Calculated properties

Sr5CaAl2O8F2 (Fmm2), interstitial hydrogen atom (H_i), optimal growth conditions for forming the defect by r2SCAN with HSE06 band edges → defect formation energy E^f for a mid-gap Fermi level 0.99 eV
ternary skutterudite Rh2Ge3Se3 (R-3), O on Se's site, site 18f at 0.05 0.6 0.6, in the growth that favours it most by r2SCAN with HSE06 band edges → defect formation energy E^f for a mid-gap Fermi level 1.83 eV
Li3TlTiS4 (P-43m), cobalt substituting for lithium (CoLi), optimal growth conditions for forming the defect by r2SCAN+rVV10 with HSE06 band edges (remark: further charges may be stable) → defect formation energy E^f for a mid-gap Fermi level 0.36 eV
Ag2CdSiTe4 (I-42m), cobalt substituting for cadmium (CoCd), optimal growth conditions for forming the defect by r2SCAN+rVV10 with HSE06 band edges → defect formation energy E^f for a mid-gap Fermi level 1.03 eV
Cd2SiAs4 (Pnma), Cd vacancy, in the growth that favours it most by r2SCAN with HSE06 band edges (remark: further charges may be stable) → defect formation energy E^f for a mid-gap Fermi level 0.42 eV
Zn3BeSe4 (P-43m), neodymium substituting for zinc (NdZn), optimal growth conditions for forming the defect by r2SCAN with HSE06 band edges (remark: further charges may be stable) → defect formation energy E^f for a mid-gap Fermi level 1.98 eV
alpha-quartz-type GaAsO4 (P3121), Ga on As's site, in the growth that favours it most by r2SCAN with HSE06 band edges → defect formation energy E^f for a mid-gap Fermi level 4.49 eV
Li4Ca(BO3)2 (Pnnm), nitrogen substituting for oxygen (NO), 4g site at (0.25, 0.86, 0), under growth conditions most favorable to the defect by r2SCAN with HSE06 band edges → defect formation energy E^f for a mid-gap Fermi level 2.01 eV